Simulation summary

HSE06 predicts that NbSi7C8 (P-4m2) has a density of states within about 0.4 eV of the Fermi level of 0.222 states/eV per atom.
LDA predicts that Fe substituting for Mn in YCuMnTe3 (Cmcm) (1 in 6) has a largest spin moment on one atom of 4.473 μB.
EV93 gives Au incorporated on the In sublattice in B1 InP (1 of 27 replaced) (remark: doubtful) a density of states within about 0.4 eV of the Fermi level of 0.390 states/eV per atom.
r2SCAN+D3(BJ)-ATM gives a (10-10)-oriented surface of La₃BiSe₂ (P-3m1, trigonal) (3.8 Å thick film) (remark: doubtful) a density of states within about 0.2 eV of the Fermi level of 0.153 states/eV per atom.